Calculated properties

Q: What does r2SCAN+rVV10 give for O/ML-MoS$_{2}$ at 8.6 O per nm² (1.40 nm² cell) (remark: a rebuilt layer, which a real surface needn't reach; from a provisional projection)?
A: The mean ICOHP in the starting surface of the molybdenum–sulfur back bonds that remain intact, surface Mo subsequently bonded to 1 added O is -3.46 eV and the average Mo-S back-bond ICOHP after surface modification (unbroken bonds, surface Mo with 1 added O) is -3.58 eV.